First-principles data

crystal, symmetry, system, functional, remark, energy of formation [eV per atom]
Ta₂V₂Si₄As₃P, I4mm, -, GAM, -, -0.47
LaAu₂ZnAl₂, P-3m1, -, WC, doubtful: it includes the strain energy of another functional's geometry, -0.56
Ca₃PClIBr, Pmmm, -, PET-OMAD-S (machine-learned potential), -, -1.80
Pt5Ni7, C2/m, -, SevenNet-0 (machine-learned potential), -, -0.04
Ga3Al2BAs6, Cm, -, PET-OMAD-S (machine-learned potential), -, -0.21
W₂Se₃Te, P2/m, -, HSE06+D3(BJ), doubtful: it includes the strain energy of another functional's geometry, -0.47
Co2Pt2Ni3, I4/mmm, -, PET-OMat-S (machine-learned potential), -, 0.01
Pd₂Pt₂Ni₄Si₃Ge, Pm, -, MACE-MPA-0 (machine-learned potential), -, -0.58
FrLiZnPo2, I-4m2, -, r2SCAN+D3(BJ)-ATM, doubtful: it includes the strain energy of another functional's geometry, -0.84
ZrSHCl, R3m, "nanosheet, 1L nanosheet", mBEEF, doubtful: it includes the strain energy of another functional's geometry, -1.43
Sb₆S₃Se₂Te₄, Cm, "nanosheet, 1L nanosheet", PET-OMAD-S+D3(BJ) (machine-learned potential), -, -0.10
BaPdP, P-6m2, -, DFT-LDA, doubtful: it includes the strain energy of another functional's geometry, -0.99
Ga₄PBiSb₂, P-42m, -, DFT-LDA, -, -0.09
HfCo2P2, P-3m1, -, r2SCAN+rVV10, -, -0.88
Nb₈Ta₃AlMo₄, Pm-3m, -, DFT (PBEsol), -, -0.07
PbCuF₄, C2/m, -, SevenNet-l3i5 (machine-learned potential), -, -1.98
BaCaCdAsBi, Cmc2₁, -, SG4, doubtful: it includes the strain energy of another functional's geometry, -0.83
Sr2CaP4, Fdd2, -, MACE-MPA-0 (machine-learned potential), -, -0.93
PdZn₈, I4/mmm, -, BEEF-vdW, doubtful: it includes the strain energy of another functional's geometry, -0.09
Ca₂Au₂PSb, P3m1, -, vdW-DF3-opt2, doubtful: it includes the strain energy of another functional's geometry, -0.82
Sc2N, R-3m, -, SevenNet-0 (machine-learned potential), -, -1.42
GaAl₄AsSb₄, R3m, -, DFT (PBEsol), -, -0.14
CrMoCN, P-3m1, -, r2SCAN+rVV10, doubtful: it includes the strain energy of another functional's geometry, -0.29
Ti5WZn2, I4/mmm, -, BLYP, doubtful: it includes the strain energy of another functional's geometry, -0.11
Mo₃Ti₂S₅Se₅, Cm, -, r2SCAN meta-GGA, doubtful: it includes the strain energy of another functional's geometry, -0.94
Rh₂AgSi, P4/mmm, -, MACE-MPA-0 (machine-learned potential), -, -0.47
Ta₅NbW₆, Immm, -, r2SCAN meta-GGA, -, -0.09
Sr₄ZnCdGe₄O₂S₁₂, P-4, -, DFT-LDA, doubtful: it includes the strain energy of another functional's geometry, -1.36
CoPt₂Ni₄, R3m, -, BEEF-vdW, doubtful: it includes the strain energy of another functional's geometry, 0.03
La₂CoAg, P2₁/m, -, MS-B86bl, doubtful: it includes the strain energy of another functional's geometry, -0.15
CdZnSiGeAs₄, I-4, -, DFT (PBEsol), -, -0.10
Tl₂O₆BrCl, R3m, -, DFT (PBEsol), -, -0.32